Simulation summary

At the HSE06 level, Cs3AuBr2 in I4/mmm shows a density ρ of 4.167 g/cc, a mean nearest-neighbour distance of 3.671 Å, a unit-cell parameter a of 5.215 Å, a length of lattice vector c of 22.14 Å and an average nearest-neighbor distance at the 6-coordinate Br site of 3.684 Å.